Calculated properties

DFT (r2SCAN) run on a regular Zr-O bond near the interface of amorphous ZrO2 on amorphous SiO2, 2.1 Å into the amorphous ZrO2 from interface 1, total charge 0, reaction: Zr-O + H2O → Zr-OH + H-O (remark: one path at one site in one model; the bonds that change differ from those named; an end point may not be fully relaxed; may include a change elsewhere in the stack; more than one step, with one saddle converged; not checked against measurements) finished: transition-state energy relative to the isolated neutral site and gas-phase H2O = 1.16 eV
RPBE run on near-interface oxygen vacancy in a-SiO2/a-InGaZnO4, structural model 2, 1.8 Å into the amorphous SiO2 from interface 1, total charge 0, reaction: Si-Si + H2O → Si-OH + H-Si (remark: one path at one site in one model; the bonds that change differ from those named; may include a change elsewhere in the stack; more than one step, with one saddle converged; not checked against measurements) finished: transition-state energy relative to the isolated neutral site and gas-phase H2O = 0.77 eV
RPBE run on regular Hf-O bond near the interface of orthorhombic Hf0.5Zr0.5O2(100) on amorphous SiO2, 0.2 Å into the orthorhombic Hf0.5Zr0.5O2 from interface 1, total charge 0, reaction: among the atoms of Hf-O + H2O, a step that breaks Hf-O, O-Si and O-H and forms O-H (remark: one path at one site in one model; a more direct path may be much lower; not checked against measurements) finished: transition-state energy relative to the isolated neutral site and gas-phase H2O = 0.49 eV